Calculated properties

Task: estimate the SCAN0 result for C4H10F4SiS2 (space group P21/c, monoclinic).
Answer: theoretical band gap 7.7 eV

Task: estimate the HSE06+D3(BJ) result for C10H16N4O4 (space group P21/c, monoclinic) (at 3 GPa).
Answer: theoretical band gap 4.7 eV

Q: What does DFT (LDA) give for CrIr2Zn (space group P4/mmm)?
A: The theoretical band gap is 0.0 eV.

Q: What does hybrid DFT (HSE06) give for MgGa2SSe3 (space group P1, triclinic)?
A: The theoretical band gap is 3.1 eV.

Q: What does hybrid DFT (HSE06) give for ordered Ti5Ta0.5Nb0.5 (space group C2/m, monoclinic) (+1.2% (001) biaxial strain)?
A: The theoretical band gap is 0.0 eV.

Q: What does hybrid DFT (HSE06) give for NbNi2Si2 (space group I4/mmm, tetragonal)?
A: The theoretical band gap is 0.0 eV.

Q: What does DFT-PBEsol give for ordered Hf0.25Zr0.75N (space group C2/m, monoclinic)?
A: The theoretical band gap is 0.0 eV.

Experiment gives unstrained NaNbO3 (Pbcm) a band gap of 3.28 eV (approximate).
Task: estimate the TASK result for NaNbO3 (space group P4mm) (+1.8% shear strain between [001] and [110]).
Answer: theoretical band gap 2.8 eV

Q: What does hybrid DFT (HSE06) give for VWB4 (space group Pmmm) (+2% uniaxial strain along [100], other dimensions held)?
A: The theoretical band gap is 0.0 eV.

Q: What does GLLB-SC give for Ru2As3P (space group Pm)?
A: The theoretical band gap is 0.4 eV.

Q: What does HSEsol give for AgScSeS (space group R3m, rhombohedral)?
A: The theoretical band gap is 2.0 eV.

Q: What does vdW-DF-cx give for B5AlP5As (space group P3m1, trigonal) (+1.5% axial strain in the [11-20] direction)?
A: The theoretical band gap is 0.0 eV.

Task: estimate the hybrid DFT (HSE06) result for CsClF2 (space group P63/mmc, hexagonal).
Answer: theoretical band gap 5.6 eV

Task: estimate the hybrid DFT (HSE06) result for BaZrF6 (space group Fm-3m, cubic) (-2.25% (110) biaxial strain).
Answer: theoretical band gap 9.2 eV

Q: What does hybrid DFT (HSE06) give for Cs2LiScCl6 (space group Fm-3m)?
A: The theoretical band gap is 5.4 eV.

Q: What does DFT-PBEsol give for Ca2ReO4 (space group I4/mmm, tetragonal)?
A: The theoretical band gap is 0.0 eV.